Calculated properties

Within r2SCAN+rVV10, Rh(111) + 1.3 I/nm² (adsorbed on the bare surface) (cell area 0.75 nm²) (remark: from a provisional projection; its electronic state is in doubt; r2SCAN+rVV10's magnetism here may be an artefact) is found to have an ICOHP_avg(I–Rh) for fcc-hollow I adatoms each bound to 3 Rh of -1.89 eV and a mean I–Rh bond index ICOBI at the fcc adsorption site (added I coordinated by 3 Rh) of 0.33. An O atom (bonded to 3 Al at 1.80 to 1.90 Å; 2.9 Å from the defect's centre; 4.5 Å into the amorphous Al2O3 from the interface) at an O vacancy (charge 0; 1.9 Å into the amorphous Al2O3 from the interface) in a stack of a-Al₂O₃/(-201) β-Ga₂O₃ heterostructure was studied in r2SCAN ΔSCF on HSE06 geometries (remark: atoms' shifts narrowly missed their lab check; one small model of the interface; the glass has partly ordered; includes this model's interface dipole), where its core-level O 1s binding-energy shift relative to the mean line inside the β-Ga₂O₃ without the defect equals -0.93 eV. Within r2SCAN+rVV10, AlN, layered hexagonal, buckling suppressed by constraint, cation-site dopants Be (16.7%) and Zr (16.7%) (zero stress, one Al₃₂Be₈Zr₈N₄₈ special quasirandom structure (SQS)) is found to have a Bader charge of Al (average) of 2.52 e, a Bader charge of Be (average) of 1.74 e, a Bader charge of Zr (average) of 2.30 e and a Bader charge of N (average) of -2.35 e. Si–O bond cleavage in SiF₃-OSiH₃ (a cluster model of SiO₂) by F⁻ in aqueous solution (A-type (associative) path, +1 explicit H2O, 1 M etchant) was studied in ωB97M-V/C-PCM//B3LYP-D4 (remark: this method missed its lab check; with so few waters the separated reactants lie too high, so the etchant seems too reactive), where its ΔG(separated reactants → reactant complex) at 25 °C equals 29.2 kJ/mol, its Gibbs free energy of the first intermediate (adduct) relative to the separated reactants at 25 °C equals -55.5 kJ/mol, its free energy of the second transition state (Si–F bond formation and hydrogen transfer) with respect to the isolated reactants at 25 °C equals 13.3 kJ/mol, its Gibbs free energy change from the separated reactants to the second intermediate, an adduct, at 25 °C equals -59.6 kJ/mol, its Gibbs free energy of TS3 (H transfer) relative to the separated reactants at 25 °C equals -1.7 kJ/mol and its Gibbs free energy of the third intermediate (adduct) relative to the separated reactants at 25 °C equals -35.9 kJ/mol. polar orthorhombic Hf₀.₅Zr₀.₅O₂ (S.G. 29, Pca21), 1.56% O site vacancies, uncompensated ((001) layer under equibiaxial strain of 0%, one Hf₁₆Zr₁₆O₆₃ special quasi-random cell, domain-wall-free switching through Pbcm with oxygen displaced across the cation layers) was studied in r2SCAN+rVV10 (remark: this method missed its lab check; real films switch at far lower fields), where its intrinsic coercive field for forward switching, from the steepest slope of the energy path equals 15.3 MV/cm and its intrinsic E_c from the steepest slope of the path (backward) equals 15.2 MV/cm. The etch step (*Ge)2(*GeH)Ge(NH2) + H2O(g) → (*Ge)2Ge(NH2)(OH) + *GeH2 (H2O breaking the Ge-Ge dimer bond) on Ge(100)-(2×1), with one H on each dimer atom (1.28 nm² cell) was studied in r2SCAN+rVV10, where its Ge-O distance at the transition state (a bond that the reaction forms) equals 2.33 Å, its Ge-H distance at the transition state (a bond that the reaction forms) equals 2.32 Å, its scissile O–H bond length in the transition structure equals 0.99 Å and its TS bond distance of the Ge–Ge bond cleaved in the reaction equals 3.37 Å. Interstitial lithium at an intrinsic stacking fault on the (111) plane of aluminum phosphide [F-43m] (charge state +1, relative to its most stable bulk site on the lower-energy side of the polar fault) was studied in PBEsol on rescaled r2SCAN geometries (VASP) (remark: not checked against measurements; uncertain by about 0.005 eV from the potential step across the fault), where its relative energy of the site coordinated by 3 P and 3 Al atoms, 1.7 Å from the fault centre towards the cation-terminated face equals 0.058 eV and its site energy at 5.1 Å from the fault center toward the cation face, next to 4 P equals -0.001 eV. Within ωB97M-V//ωB97X-D3(BJ), the reactant complex of the gas-phase ligand exchange Ta((CH3)3CN)(N(CH3)2)3 + BH3 → TaH((CH3)3CN)(N(CH3)2)2 + BH2N(CH3)2 (calculated as a singlet) (remark: not checked against measurements) is found to have a H(298 K) − ΣH(free reactants, 298 K) of -171.5 kJ/mol. The C–Ti complex (C_O–Ti_Hf) in baddeleyite-type hafnium oxide (charge -1, spin 1/2, on the O site with 4 Hf at a mean 2.20 Å, about C1 symmetry, nucleus: Ti with 6 O at 1.93 to 2.36 Å and 1 C at 1.98 Å, part of the defect, 1.98 Å from the atom with the most spin) was studied in PBEsol on HSE06 geometries (remark: transition-metal guests' couplings missed their lab check; this charge is never the stable one; much of the isotropic part may be the PAW potential's error; the orbital term is left out, and may be large), where its isotropic HFCC of titanium-47 equals 1.86 MHz. Hf on Al's site next to Zr on Al's site in wurtzite AlN [P63mc] (charge +1, spin 1/2, about C1 symmetry, nucleus: Al with 4 N at 1.88 to 1.90 Å, 5.43 Å from the atom with the most spin, mean of 2 alike) was studied in r2SCAN on HSE06 geometries, where its quadrupole coupling constant C_Q(²⁷Al) equals 2.44 MHz and its net unpaired spin inside the atomic Voronoi polyhedron equals 0.004 electrons. The step running along the [3-31] direction on the (110) facet of tungsten disilicide (C11b, (1×1), one-layer step, vicinal (5 4 -3) surface, terrace width w = 10.2 Å) was studied in PBEsol (remark: the same calculation in r2SCAN+rVV10 missed its lab check), where its step formation energy E_step per unit cell along the step equals 1081 meV and its E_step per unit length equals 137.8 meV/Å. Within PBEsol on r2SCAN geometries, a substitutional Pt dopant (Pt_Os) in osmium [P6₃/mmc] (remark: not checked against measurements) is found to have a solution energy of Pt relative to bulk Pt of 0.44 eV. An In atom (neighbours O at 2.13, 2.15, 2.17 and 2.32 Å; H at 2.22 Å; nearest metal Zn at 2.79 Å; 2.15 Å from the defect) with the most spin in its sphere at an O vacancy holding one H (charge 0; as H on metal; the missing O was bonded to 2 In and 1 Zn; nearest metals Zn at 2.0 Å, In at 2.1 Å, In at 2.6 Å, Zn at 2.8 Å and Zn at 3.0 Å) in non-crystalline In-Zn oxide of metal composition In:Zn = 1:5 was studied in r2SCAN (remark: not checked against measurements; a learned potential made the glass; it may ionize in a larger cell; this method's Ga and In couplings were 30 to 70% too small in two measured radicals; the isotropic part lacks core polarization; this form is never the stable one in HSE06), where its isotropic hyperfine interaction with the indium-115 nucleus equals 2433 MHz, its principal hyperfine parameter A_ii of ¹¹⁵In (smallest in magnitude) equals 2363 MHz, its principal value of A(¹¹⁵In) with the second-largest magnitude equals 2368 MHz and its A_max(¹¹⁵In) (hyperfine principal value of largest magnitude) equals 2569 MHz. Ca diffusion via vacancies in Ni₂Al₃ [P-3m1] (substitutional on the Ni site, paired with V_Ni) was studied in PBEsol on r2SCAN geometries (remark: not checked against measurements; an upper bound; activation energies built on it missed their lab check), where its migration barrier within the (001) plane equals 3.32 eV, its upper bound on the barrier to 3D long-range migration, E_m equals 3.59 eV and its highest transition-state energy among the impurity hops, referenced to the ground-state impurity–vacancy complex equals 2.77 eV. Al₀.₇₅Sc₀.₂₅N:Zr with compensating cation vacancies, layered hexagonal with the layers fixed flat, cation-site fractions 6.25% Zr and 2.08% vacant (+1% biaxial strain relative to the wurtzite phase's (0001) plane, one Al₃₂Sc₁₂Zr₃N₄₈ SQS cell) was studied in r2SCAN (remark: not checked against measurements), where its ΔE relative to the wurtzite film equals 157.9 meV per formula unit. the reaction AlH2(MeCp)* → AlH2* + (MeCp)* on Al-terminated D023-ZrAl3(110) was studied in rev-vdW-DF2 (remark: this method puts whole depositions too far uphill), where its ΔE_rxn (species adsorbed separately) equals 0.44 eV. Within HSE06, a Ga dangling bond (backed by three N) with added NH2 near the interface of HfO2 on GaN(0001) (0.7 Å into the GaN from interface 1, the Ga face, (0001), of GaN against HfO2) (remark: one site in one model; its depth differs with its charge) is found to have a M_tot (spin) for charge state +1 of 1 μB and a Hirshfeld spin population of the most spin-polarized atom, N, charge state +1 of 0.71 μB. inward diffusion of F at the Ru/Si-terminated CsCl-type RuSi(110) surface (1.4 F atoms/nm², from its most stable site up to 2.15 Å deep to that 2.15 to 4.3 Å deep) was studied in rev-vdW-DF2 (remark: not checked against measurements; the shallow and deep sites lie at nearly one depth; a host atom moved far off its site; metastable, as a structure with a displaced host atom lies lower; rough, as the saddle is mainly a motion of other atoms), where its zero-point energy correction to the barrier equals -0.01 eV and its attempt frequency at 300 °C equals 5.3e+12 s⁻¹. Within G0W0@ωB97X-D3(BJ)//ωB97X-D3(BJ), gaseous Zr(vinyl)(OMe)3 (name: trimethoxo(vinyl)zirconium) (remark: not checked against measurements) is found to have an E_B of occupied level 13 (numbered from the HOMO, degenerate levels grouped) of 21.8 eV, an E_B of occupied level 14 (numbered from the HOMO, degenerate levels grouped) of 23.2 eV, an E_B of occupied level 15 (numbered from the HOMO, degenerate levels grouped) of 29.9 eV and an E_B of occupied level 16 (numbered from the HOMO, degenerate levels grouped) of 36.9 eV. Within HSE06 on r2SCAN geometries, an O atom (bonded to 3 Ga at 1.83 to 2.04 Å) in a-InGaZnO (In:Ga:Zn = 1:4:1) (defect-free, melt-quenched sample 5) (remark: such values missed their lab check; a learned potential made the glass) is found to have an oxygen-17 quadrupolar coupling C_Q of 4.38 MHz. Within TASK, the O-substituted N dangling bond (three Ga back-bonds) near the Si₃N₄/polar GaN interface (1.1 Å into the GaN from its (000-1) nitrogen-face interface with Si₃N₄ (interface 2)) (remark: one site in one model; a metastable level in HSE06; the carrier is trapped on other atoms nearby; the same calculation in HSE06 missed its lab check) is found to have a +1/0 trap level above the GaN valence band edge of 0.20 eV. Within RPBE//rev-vdW-DF2, HCOOH* on Mo(321) with C5H5 preadsorbed at 2.4 nm⁻² (A = 1.67 nm²) (remark: the same calculation in rev-vdW-DF2 missed its lab check on clean surfaces; the layer has a lower arrangement that the search missed) is found to have an adsorption energy, with more negative values meaning stronger binding of -0.41 eV. Interstitial O in HfZrO4 [Pc] (net spin 0 μB at charge +2 and 1 μB at charge +1, in a metastable form at charge +2) was studied in DD-r2SCAN (remark: one charge is never the lowest (negative U); one vibration describes it poorly; the host also self-traps holes; such barriers missed their lab check, and real ones can be far lower), where its classical hole capture barrier at charge +1 from the configuration coordinate diagram equals 0.43 eV. An In atom (with a share of the trapped electrons; neighbours O at 2.10, 2.13, 2.18 and 2.47 Å; H at 2.29 Å; nearest metal In at 3.18 Å; 1.85 Å from the defect) at an O vacancy holding one H (charge -1; as H on metal; the missing O was bonded to 4 In; nearest metals In at 1.9 Å, In at 1.9 Å, In at 2.2 Å, In at 2.7 Å and In at 3.9 Å) in amorphous In-Ga-Zn oxide (In:Ga:Zn = 4:1:1) was studied in r2SCAN (remark: a learned potential made the glass; it may ionize in a larger cell; metals trap two of the electrons, and in HSE06 such forms are almost never as stable as charge +1), where its increase in s-electron count within the atomic sphere relative to the same atom without the defect equals 0.05.